Within DFT-PBE, neutral interstitial fluorine (Fᵢ) in C (space group Fd3̄m, no. 227) (54-atom cell, from the pure elements) is found to have a defect formation energy of 12.42 eV.
A neutral native oxygen interstitial (Oᵢ) in Ge₃SiO₈ (space group C2, no. 5) (24-atom cell, from the pure elements) was studied in MS2 (remark: doubtful: it includes the strain energy of another functional's geometry), where its defect formation energy equals 1.65 eV.